Calculated properties

Formula & Space group & Theory & Result \\
\hline
trigonal Cs$_3$Na$_2$ScF$_9$ & P-3m1, trigonal & HSE06 & calculated band gap E$_g$ 0.00 eV \\
monoclinic Ba$_4$As$_2$IBr & P2/m, monoclinic & r2SCAN+rVV10 & electric field gradient V$_{zz}$ at I -2.75 ×10²¹ V/m²; asymmetry parameter η of the I EFG tensor 0.31; unsigned quadrupole coupling constant (QCC) of I 45.8 MHz; max. NQR freq. (I) 13.5 MHz; electric field gradient V$_{zz}$ at Br -0.85 ×10²¹ V/m²; asymmetry parameter η of the Br EFG tensor 0.58 \\